5-atom Co nanocluster on the CH3-capped Si(111) surface, one CH3 per top Si atom, most stable structure located, not reacted with the substrate by rev-vdW-DF2 (remark: the same calculation in r2SCAN+rVV10 missed its lab check; an atom lies within the surface; may include a change of the surface itself; includes the cost of raising sunken adatoms to the surface; rests on an intact structure that is metastable against reacting with the surface) -> energy gain per atom on clustering of isolated adatoms (positive if clustering is favorable) -0.46 eV, energy to remove one atom from the cluster as an isolated adatom -2.13 eV
hydrogenated amorphous silicon carbonitride (SiCN:H) with 21% H (modelled as Si46N32C26H28), reaction Si-N + NH3 → Si-NH2 + H-N of one molecule with one Si-N bond, at one 1.86 Å bond picked as typical, with the attacked Si bonded to 2 N and 2 C, and the leaving N to 3 Si at angles of 117° and 128° to the bond by PBE0-D3(BJ) on r2SCAN+rVV10 geometries (remark: the glass is a bond-switching model; this glass's gap and easiest reactions may be those of defects) -> computed E_g(Γ) before the molecule arrives 3.24 eV, computed Γ-point band gap of the supercell in the pre-reaction complex 3.18 eV, computed E_g(Γ) of the product cell 3.08 eV
Cu(111) (clean surface), full inhibitor layer of diethyl sulfide (bound by Et2S → C4H9S* + ½ H2), 1.48 nm² surface unit cell, packing density 2.7 molecules/nm² by RPBE//r2SCAN+rVV10 (remark: r2SCAN+rVV10 missed its lab check on layers' densities and losses; the full layer is unfavourable at 200 °C and 100 Pa) -> average reaction energy per molecule 1.37 eV, reaction energy for reinstating the most weakly bound molecule in the layer 1.69 eV
Nb at a Σ = 13 (510)[001] symmetric tilt GB in body-centred cubic Mo, replacing molybdenum 1.3 Å from the grain-boundary plane, one solute atom for every 0.76 nm² by DFT (r2SCAN) (remark: this method missed its lab check) -> E_seg vs. substitutional solute in bulk Mo (E_seg < 0: segregation favored) 0.24 eV